At the r2SCAN+rVV10 level, the reaction pyridine → C5H4N* + H* (by C-H scission) on Mo native oxide, modeled as a-MoO₃ with 4.1 OH/nm² (1.46 nm² cell) (remark: a structure isn't fully relaxed; one patch of a glass that a learned potential made; other bonds change too) shows a final-state (FS) bond length of the new H–O bond of 0.97 Å and a final-state (FS) bond length of the new C–O bond of 1.32 Å. At the r2SCAN+rVV10 level, the reaction Ru(CO)3(dmbd·H)* + H2 → RuH(CO)3(dmbd·H)* + H* (with that H on an atom that held the fragment) on methylated amorphous SiO2 (a model of SiOCH), with 2.8 Si-CH3 and 1.4 OH per nm², carrying the product of O-H* + Ru(dmbd)(CO)3 → O-Ru(CO)3(dmbd·H)* (1.45 nm² cell) (remark: one patch of a glass that a learned potential made; the slab may have a lower form) shows a final-state (FS) bond length of the new H–O bond of 0.97 Å and a final-state (FS) bond length of the new Ru–H bond of 1.64 Å. At the r2SCAN+rVV10 level, the reaction Ru(CO)3(tmm·H)* + H2 → RuH(CO)3(tmm·H)* + H* (with that H on an atom that held the fragment, and then RuC7H8O3 leaves to the gas) on O-bound Ru(CO)₃(TMM·H) complex from the reaction of Ru(TMM)(CO)₃ (TMM = trimethylenemethane) with surface O-H on amorphous Ta₂O₅ having 4.7 OH per nm² (1.27 nm² cell) (remark: one patch of a glass that a learned potential made; the slab has a lower form) shows a final-state (FS) bond length of the new H–O bond of 0.97 Å and a final-state (FS) bond length of the new Ru–H bond of 1.65 Å. According to r2SCAN+rVV10, the reaction O-H* + acetone → O-(acetone·H)* on amorphous Al2O3 with 7.2 OH per nm² (1.11 nm² cell) (remark: includes a surface proton's move; one patch of a glass that a learned potential made; the slab has a lower form) has a final-state (FS) bond length of the new H–O bond of 1.02 Å and a final-state (FS) bond length of the new C–O bond of 1.57 Å.